crystal	space group	method	result
Sr3Bi2	P-3m1	r²SCAN+rVV10	magnetic moment 0.00 μB per atom
Pb6MgPr	No. 225	DFT-r2SCAN	enthalpy of formation -0.22 eV atom⁻¹